crystal & system & theory & remark & NQCC C_Q for Ga-71 [MHz] \\
\hline
reduced-density amorphous InGaZnO$_4$ (ρ = 5.24 g cm⁻³) & Ga atom (bonded to 5 O; 3.73 Å from the defect) at an O vacancy holding two H (charge 0; as two H on metals; the missing O was bonded to 2 In and 2 Zn; nearest metals In at 1.9 Å, In at 2.2 Å, Zn at 2.3 Å, Zn at 2.3 Å and Ga at 3.4 Å) & LAK on r2SCAN geometries & such values missed their lab check; a learned potential made the glass & -15.1 \\